First-principles data

Within r²SCAN, CrS (chromium(II) sulfide) (P4$_{2}$/mmc) is found to have a CBM effective mass of 0.63 m_e.

Within r²SCAN, YScSi$_{2}$H$_{2}$ (Amm2) is found to have an electron-phonon resistivity at 300 K of 21.1 micro-ohm cm.

RbH$_{2}$PO$_{3}$ (rubidium dihydrogen phosphite) (P1) was studied in HSE, where its formation enthalpy equals -1.68 eV per atom.

Within r²SCAN, NaNbSi$_{2}$O$_{7}$·3H$_{2}$O (P1) is found to have a volume of 9.7 Å^3/atom.